Calculated properties

When an O atom (bonded to 2 In, 1 Ga and 1 Zn; 3.92 Å from the defect) at an O vacancy holding one H (charge -1; as H on metal; the missing O was bonded to 1 Ga and 2 Zn; nearest metals Ga at 1.9 Å, Zn at 2.0 Å, Zn at 2.5 Å, Zn at 3.5 Å and Zn at 3.6 Å) in amorphous mixed oxide of indium, gallium and zinc in the atomic proportions 1:1:4 is calculated with LAK on r2SCAN geometries (remark: such values missed their lab check; a learned potential made the glass; metals trap two of the electrons, and in HSE06 such forms are almost never as stable as charge +1; includes a lasting rearrangement of the glass), the ¹⁷O quadrupole coupling C_Q (eQV_zz/h) is 3.04 MHz.
We ran ωB97M-V//ωB97X-D3(BJ) on the gas-phase dissociative ionization e⁻ + GaMe3(CO) → GaMe2(CO) + CH3⁺ + 2 e⁻ (remark: not checked against measurements) and found that its reaction threshold energy from thermochemistry at 0 K is 12.80 eV.
When the etch step (*Ge)(*Si)SiCl2 + HCl(g) → (*Si)SiCl3 + *GeH (HCl breaking the Si-Ge back bond; once the site has reacted with 1 Cl2; Ge in place of one of the site's Si neighbours) on Si(100)-(2×1):Cl with one Cl on each dimer atom (1.18 nm² cell) is calculated with HSE06-D3(BJ)//r2SCAN+rVV10 with a ωB97M-V cluster correction (remark: not checked against measurements; includes the strain of a crowded layer), the E_ads before reaction (negative = bound) is -0.13 eV and the energy of the product relative to the separated reactants is -0.99 eV.
When one Ir atom on free-standing graphene with a single C vacancy under 2% biaxial tensile strain is calculated with r2SCAN+rVV10 (remark: this method missed its lab check; the saddle is unconfirmed), the transition-state energy relative to the isolated atom, for passage through the sheet is -7.32 eV, the relative energy of the pass-through transition state (zero: Ir atom in its bulk) is 0.26 eV and the energy difference between the penetration transition state and an adatom on the pristine sheet, positive if the transition state is higher is -5.97 eV.
When Re on Ga's site in InGaZnO4 (P2/m) (with its cations ordered, in its lowest form at each charge) is calculated with r2SCAN meta-GGA (remark: the supercell may bias an open shell's anisotropy; not checked against measurements), the lowest principal value of the elastic dipole tensor for q = +3, EF = E_VBM (positive = expansive) is 10.4 eV, the intermediate principal value of the force dipole tensor (elastic dipole, positive for dilation of the crystal) in the +3 charge state, EF at the valence band top is 13.6 eV and the largest eigenvalue of the defect force-dipole tensor at charge +3, with the Fermi level at the valence band edge (positive when the defect expands the lattice) is 24.9 eV.
When the reaction O-H* + HfCp2Cl2 → O-Hf(C5H5)Cl2* + CpH (HfCp2Cl2 = dichlorobis(cyclopentadienyl)hafnium) at a full inhibitor layer of butanethiol (bound by BuSH + OH* → C4H9S* + H2O; 3.3 per nm²), less one molecule per cell, on a-HfO₂ slab with 6.7 surface OH per nm² (1.19 nm² cell, gas at 10 Pa) is calculated with transition-state theory on rev-vdW-DF2//r2SCAN+rVV10 (remark: not checked against measurements; from a constrained structure, not a true saddle; one patch of a glass that a learned potential made; with estimated vibrations), the log10 of the first-order rate constant for reaction of the adsorbed species, in s⁻¹, at 250 °C is -0.2.
We ran RPBE on Co_Ta in TaSi₂ (P6₂22, no. 180) (remark: not checked against measurements; it's magnetic in only some functionals) and found that its formation energy relative to the most stable Co site in the extreme Ta-rich limit, where a native defect has zero formation energy is 2.91 eV, its formation energy relative to the most stable Co site in the extreme Si-rich limit, where a native defect has zero formation energy is 0.00 eV and its formation energy above that of the most favorable Co site, for chemical potentials at the middle of their allowed range is 0.09 eV.
When gaseous ZnEt(OSiMe3) (name: ethyl(trimethylsiloxo)zinc) is calculated with B2GP-PLYP-D3(BJ)//ωB97X-D3(BJ) (remark: not checked against measurements), the vertical IE is 9.73 eV and the first adiabatic ionization energy is 8.67 eV.
We ran harmonic transition-state theory on rev-vdW-DF2 on Ti(CH₃)₂* decomposition to Ti(CH₃)* and CH₃* over the Si-terminated (210) facet of TiSi (lattice parameters ordered b < c < a) (remark: this method missed its lab check on barriers) and found that its log10(kf/s⁻¹) at 200 °C is 1.1, its log10(kf/s⁻¹) at 300 °C is 3.0, its log10(kf/s⁻¹) at 400 °C is 4.4 and its log10 of the reverse rate coefficient in s⁻¹ per surface site at 300 °C, for unit coverages of the reacting species is 10.7.
When the reaction HfCp(NMe2)3 → Hf(C5H5)(NMe2)2* + NMe2* (HfCp(NMe2)3 = (cyclopentadienyl)tris(dimethylamido)hafnium) at a full inhibitor layer of benzenethiol (bound by PhSH → C6H5S* + ½ H2; 5.4 per nm²), less one molecule per cell, on bare Cu(111) (1.48 nm² cell) is calculated with r2SCAN+rVV10 (remark: not checked against measurements; a surface atom is drawn up, over an unknown barrier; from a constrained structure, not a true saddle; the inhibitors move aside, over an unknown barrier), the transition-state energy relative to the separated reactants is 3.25 eV, the barrier height measured from the adsorbed state is 3.94 eV and the inhibitor-induced shift in transition-state energy (inhibited minus uninhibited surface, each at its best site) is 4.02 eV.
When an ordered monolayer of the sulfonic acid C12H26O3S (R-SO3H → RSO3* + H*, R = dodecyl, H* on a surface anion) on bare anatase TiO2(101) (2.58 molecules per nm², 1 per cell) is calculated with rev-vdW-DF2 (remark: this kind of calculation missed its lab check; such changes were mostly too negative), the coating-induced work function change Δφ from the vacuum level shift under flat-band conditions is -0.15 eV.
When C1-structure CoSi₂(111) with Si termination and one Cl adatom per simulation cell (cut with its top layer 0.77 Å above the next (Co) layer, 147 Å² surface cell) is calculated with PBEsol + Boltzmann transport (remark: the same calculation in r2SCAN missed its lab check on pure metals), the complement of the specularity parameter, 1 - p (0 for specular scattering) is 0.502, the resistivity increase due to surface scattering times film thickness, per surface, for thick films is 9.33 μΩ cm nm, the diffuse electron scattering cross section per defect is 24.7 Å² and the defect contribution to resistivity times film thickness, relative to the clean surface and normalized to 1 defect/nm² is 4.58 μΩ cm nm.
We ran PBEsol + a Boltzmann size-effect model on Cu3Au-type HfIr₃ (averaged over orientations, single crystal with fully diffuse surfaces) (remark: not checked against measurements; its bulk resistivity comes from a calculation that missed its lab check) and found that its square-wire resistivity at 295 K and 5 nm linewidth is 26.9 micro-ohm cm, its square-wire resistivity at 295 K and 10 nm linewidth is 18.9 micro-ohm cm, its square-wire resistivity at 295 K and 20 nm linewidth is 14.7 micro-ohm cm and its square-wire resistivity at 295 K and 50 nm linewidth is 12.2 micro-ohm cm.
We ran ωB97M-V//ωB97X-D3(BJ) on the gas-phase dissociative electron attachment e⁻ + Te(vinyl)Cl → Te(vinyl) + Cl⁻ (remark: not checked against measurements) and found that its reaction threshold energy from thermochemistry at 0 K is -1.01 eV.
We ran RPA+rSE@PBEsol//r2SCAN+rVV10 on SiCl4 adsorbed on α-cristobalite SiO2(101) with 4.9 Si-CH3 per nm² (coverage 0.61 per nm², intact) (remark: not checked against measurements) and found that its E_ads (negative for stable adsorption) is -0.29 eV.
When the process SnHF₂(g) + e⁻ → SnHF(g) + F⁺(g) + 2e⁻ is calculated with PBE0-D3(BJ)//ωB97X-D3(BJ) (remark: not checked against measurements), the reaction threshold energy from thermochemistry at 0 K is 20.90 eV.